DFT results

Formula & Symmetry & Functional & Result \\
\hline
BaPtSn & P213 & r2SCAN & net magnetic moment 0.00 μB/atom \\
TiGeSb & P4/nmm & r2SCAN+rVV10 & bulk modulus 111 GPa \\
palladium tin silicide Pd16SnSi15 & Cm & r2SCAN & volume 15.1 Å³/atom \\
zircon-type VPrO4 & - & r2SCAN & formation energy -3.23 eV/atom \\